r²SCAN gives a freestanding 1.12-nm-thick (10-10)-oriented thin film of hexagonal MoP in P-6m2 (non-symmetric slab, 8 layers of atoms, phosphorus-terminated upper face decorated with ordered hydrogen adatoms at an areal density of 9.7 nm⁻²) a relaxed interlayer spacing d_1,2 (layers numbered from the top) of 1.096 Å, a relaxed interlayer spacing d_2,3 (layers numbered from the top) of 1.827 Å and a relaxed interlayer spacing d_3,4 (layers numbered from the top) of 0.911 Å. r²SCAN gives a free-standing 1.84 nm thick (111) film of CoSi2 in Fm-3m (18 atomic layers, both faces Si-terminated and cut 0.77 Å above the next Co layer, with 8.2 O atoms/nm² adsorbed in an ordered layer on the top face) a relaxed interlayer spacing d_1,2 (layers numbered from the top) of 0.754 Å, a relaxed interlayer spacing d_2,3 (layers numbered from the top) of 0.825 Å and a relaxed interlayer spacing d_3,4 (layers numbered from the top) of 1.470 Å. r²SCAN predicts that a freestanding 1.11-nm-thick (111)-oriented thin film of cubic Ir in Fm-3m (number of atomic layers N = 5) has a relaxed interlayer spacing d_1,2 (layers numbered from the top) of 2.174 Å, a relaxed interlayer spacing d_2,3 (layers numbered from the top) of 2.222 Å and a relaxed interlayer spacing d_3,4 (layers numbered from the top) of 2.222 Å. r²SCAN predicts that a freestanding 2.34-nm-thick (010)-oriented thin film of orthorhombic NiSi in Pnma (number of atomic layers N = 14) has a relaxed interlayer spacing d_1,2 (layers numbered from the top) of 1.570 Å, a relaxed interlayer spacing d_2,3 (layers numbered from the top) of 1.671 Å and a relaxed interlayer spacing d_3,4 (layers numbered from the top) of 1.661 Å.